Computed values

When NiZn [Pm-3m] (using the NiNb cell parameters) is calculated with r2SCAN meta-GGA, the DOS within ~0.2 eV of E_F is 0.435 states/eV per atom, the average Fermi velocity is 6.006 10⁵ m/s, the spin polarisation near the Fermi level is 9.65 % and the largest atomic spin magnetic moment is 0.291 μB. We ran rSCAN on GaPtTi [P63/mmc] and found that its E_f is -0.89 eV atom⁻¹. We ran PBEsol+DMFT on N4Sc3V [P2/c] and found that its maximum dynamically screened moment of a d shell in the paramagnetic state is 1.074 μB, its highest instantaneous on-site magnetic moment of the d electrons is 1.938 μB and its mass enhancement m*/m is 2.252. We ran r2SCAN meta-GGA on PtPdHgIn [Pmmm] (at 8 GPa) and found that its DOS within ~0.2 eV of E_F is 0.398 states/eV per atom and its average Fermi velocity is 7.316 10⁵ m/s. When BGa2N4Sc [R3m] is calculated with PET-MAD-S 1.6 (machine-learned potential), the E_f is -0.76 eV atom⁻¹. When Nb2O5 [P-1] (under 12 GPa pressure) is calculated with rev-vdW-DF2, the electron effective mass m* is 1.34 mₑ. When Nb2O5 (phase not stated) at ambient pressure is measured, the electron mass is 3 m_e (density-of-states). We ran r2SCAN meta-GGA on Co4CuMnSn2 [P4/mmm] (+0.75% isotropic strain within the (001) plane) (remark: doubtful: it relaxed to a cell whose proportions differ from the given one's by over 8%) and found that its volume per atom is 13.4 Å³ per atom. When CaINSr [P-6m2] (P3m1 configuration, 0% heteroatomic pairs) is calculated with PET-OMat-S (machine-learned potential), the E_f is -1.20 eV atom⁻¹.